Calculated properties

r2SCAN+rVV10 run on CsCoCl4 (C2/c) finished: formation enthalpy = -1.39 eV per atom
HSE run on InAl4As5 (I-4) finished: calculated smallest direct band-gap energy Eg,dir = 2.34 eV
GGA-PBE run on NaLi(BF4)2 (F-43m) finished: volume = 12.0 Å3/atom
r²SCAN run on YAsOSe2 (C2/c) finished: magnetization M = 0.00 μB/atom